First-principles data

| formula | symmetry | system | method | result |
|---|---|---|---|---|
| monoclinic Fe2 Ni3 Pd2 | C2/m, no. 12 | - | vdW-DF | DOS within ~0.2 eV of EF 0.946 states/eV per atom; spin polarization near EF -72.46 %; maximum site-projected spin moment 2.876 μ_B |
| Mg2Cd2TeSe3 | Pm | - | PET-OMAD-S (machine-learned potential) | Hill shear modulus 12.63 GPa; Young's modulus (Voigt–Reuss–Hill average) 34.66 GPa; highest Γ-point phonon frequency of the simulation cell 284.9 cm-1; ΔE vs. C2 order 0.290 meV per atom; ν_VRH 0.372; longitudinal sound velocity vl (polycrystalline) 3.660 km s⁻¹ |
| orthorhombic As3 Ga4 In1 P2 | Imm2, no. 44 | -2% uniaxial strain along [010] | GGA-PBEsol | computed minimum vertical band gap 0.562 eV |
| Be4FeGe | F-43m | - | LDA | formation enthalpy -0.1 eV per atom |